compound  space group  system  theory  remark  result
MgZnS2  #156  (3+3) SL  mTASK  -  direction-averaged hole mass m_h (harmonic mean) 0.722 m_e
Y2Co3RuSi2Ge2  #6  (2+2) SL  DFT (PBEsol)  doubtful  net magnetic moment μ 0.0 μB per atom
HfTiBr3Cl3  #162  (2+2) SL  r2SCAN+D3(BJ)  -  formation energy from the elements -1.9 eV atom⁻¹
cadmium cyanamide (CdCN2)  #166  -  r2SCAN+D3(BJ)  doubtful  direction-averaged hole mass m_h (harmonic mean) 0.722 m_e
CsAlAsH  P3m1  -  DFT (PBEsol)  -  stiffness matrix element C33 44.92 GPa; stiffness matrix element C44 22.17 GPa; frequency of the highest optical mode at Γ in the computed cell 1636 cm⁻¹; Poisson's ratio (Hill) 0.249; polycrystalline longitudinal sound velocity 3.944 km s⁻¹; v_t (polycrystal) 2.280 km s⁻¹
VRu3  Pm-3m  -  hybrid DFT (HSE06)  -  density of electronic states g(E) within roughly 0.4 eV on either side of the Fermi level 0.874 states/eV per atom
LaRu2AsSi  #107  -  hybrid DFT (HSE06)  doubtful: it includes the strain energy of another functional's geometry  formation energy from the elements -1.1 eV atom⁻¹
FeNiGe2  P6/mmm  1 + 1 superlattice  PET-OMat-S (machine-learned potential)  -  formation energy from the elements -0.2 eV atom⁻¹